Calculated properties

Calculations on As₂OS₂ [P4/nmm] with r2SCAN+D3(BJ) yield a lowest zone-center optical phonon frequency (negative if imaginary) of -262.0 cm^-1. With GGA-PBEsol, we obtain for CsBaSrO₆I [R3] (remark: doubtful) an electron effective mass of 0.62 m0. Calculations on InBiV₂O₈ [I4̄m2] with r2SCAN+D3(BJ)-ATM yield a volume of 13.2 Å^3/atom. With DFT-LDA, we obtain for MoPt₃ [P6₃/mmc] a density of electronic states g(E) within roughly 0.4 eV on either side of the Fermi level of 0.827 states/eV per atom. With evGW@r2SCAN, we obtain for Li₂PbGeSe₃S [Cm] (remark: doubtful: the result may have an error that comes from the set-up or the analysis) a computed VBM–CBM gap of 2.60 eV. Calculations on Sc2HfInC [P4/mmm] with DFT-LDA yield a density of electronic states g(E) within roughly 0.2 eV on either side of the Fermi level of 0.400 states/eV per atom. With HSE06 hybrid DFT, we obtain for Al₃NSb₂ [I4̄m2] a volume of 20.9 Å^3/atom. Calculations on InGaAs₂ [Cm] (on the lattice of InGaSb2) with r2SCAN meta-GGA yield a lowest zone-center optical phonon frequency (negative if imaginary) of 52.82 cm^-1.